At the PBEsol on r2SCAN+rVV10 geometries level, a substrate-free HfO2 film 6 cation layers thick, cut parallel to the (101) plane of the tetragonal P42/nmc crystal (indexed on a 3.6 × 3.6 × 5.2 Å cell, bare, doped with 1 N for O and 1 F for O per 45 Å² cell, dopants in the second cation layer) (remark: not checked against measurements; includes the doped film's leaving its phase) shows a solution energy (taking up HF and NH3 and giving off H2O) of 0.836 eV per N and a doping-induced shift of the dopant-side vacuum level relative to the far-side vacuum level of -2.17 eV.